Computed values

crystal & symmetry & system & method & result \\
\hline
NbNiSi & Pnma & - & r2SCAN & average Nb Bader charge 1.13 e; average Ni Bader charge -0.63 e; average Si Bader charge -0.51 e \\
Ti5Co3 & P4/mmm & - & r2SCAN & average Ti Bader charge 0.90 e; average Co Bader charge -1.40 e \\
CuSnIrS4 & Imma & tin-119 Mössbauer spectra & r2SCAN & isomer shift at Sn nuclei (CaSnO3 or SnO2 standard) 1.58 mm/s; tin quadrupole splitting Δ 0.51 mm/s; main component Vzz of the EFG tensor at Sn -5.88 ×10²¹ V/m²; Sn-site field-gradient asymmetry parameter 0.55 \\
RhIr2Cu & P4mm & - & r2SCAN & Bader volume averaged over Rh sites 14.1 Å³; Bader volume averaged over Ir sites 14.6 Å³; Bader volume averaged over Cu sites 10.5 Å³ \\
K2CrPu3O12 & Cm & - & r²SCAN+U & nearest-neighbour Pu–O distance 1.87 Å; nearest-neighbour Cr–O distance 1.94 Å; nearest-neighbour K–O distance 2.69 Å \\
NiAu3Bi8 & R-3 & - & r²SCAN+rVV10 & volume-normalized absorption cross section of a small nanosphere in water (400–700 nm) 11 μm²/μm³; volume-normalized absorption cross section of a small nanosphere in water (700–1350 nm) 2.9 μm²/μm³ \\
Li2SbBS4 & Pmn21 & - & r²SCAN shifted to the HSE06 gap & RI at 589 nm (along a) 3.99; refractive index nb at 589 nm 2.60; refractive index along the c axis at 589 nm 2.86 \\
ZnIn6Sn2 & C2/m & - & r2SCAN & volume-normalized absorption cross section of a small nanosphere in water (400–700 nm) 3.8 μm²/μm³; volume-normalized absorption cross section of a small nanosphere in water (700–1350 nm) 0.97 μm²/μm³ \\
Cu6SnSi & Pmm2 & - & r2SCAN & unscreened intraband plasma energy 6.78 eV; lowest of the three principal unscreened plasma energies 6.32 eV; lowest plasmon frequency 15.65 eV; fraction of incident sunlight absorbed by an opaque specimen 32 %; T_vis of a 10 nm film 24 %; width of the energy range where the principal components of Re ε differ in sign 0.00 eV \\
SrAg5In7 & Imm2 & - & r2SCAN & plasma frequency ωp 4.80 eV; root mean square (RMS) electron velocity on the Fermi surface 8.39 ×10⁵ m/s; ρ0λ product 18.9 ×10⁻¹⁶ Ω m²; lowest plasma frequency ωp 4.73 eV; maximum plasma energy ħω_p 4.84 eV; figure of merit ρλ along the optimal transport axis 18.3 ×10⁻¹⁶ Ω m² \\
Sc3Zr & Imm2 & - & r2SCAN & lightness (L*) 80; CIE 1976 a* coordinate 1; CIE b* -2; chroma C* 2 \\
Ho2FeGa8 & P4/mmm & - & r2SCAN & shear modulus μ 52.9 GPa; elastic modulus 130 GPa; Poisson ratio (ν) 0.23; theoretical density 8.04 g/cm3; bulk modulus 80.7 GPa; universal anisotropy index A^U 0.06 \\
ZrRh4Zn2Ga & P4/mmm & - & r2SCAN & imaginary part of the interband dielectric function at 3 eV 18; imaginary part of the interband dielectric function at 5 eV 9.1 \\
Ti3C2S & P63/mmc & - & r2SCAN & Ti 3d projected DOS at the Fermi level (states/eV per Ti atom) 0.39; C 2p projected DOS at the Fermi level (states/eV per C atom) 0.025; S 3p projected DOS at the Fermi level (states/eV per S atom) 0.024 \\
Yb2AlGe3 & Pnma & - & r2SCAN & Ge–Ge nearest-neighbor distance 2.49 Å; nearest-neighbour Al–Ge distance 2.55 Å; nearest-neighbour Yb–Ge distance 2.99 Å \\
2H-CrS2 & P63/mmc & - & r²SCAN+rVV10 shifted to the HSE06 gap & refractive index at 589 nm (E ⊥ c) 5.00; refractive index along the c axis at 589 nm 3.61 \\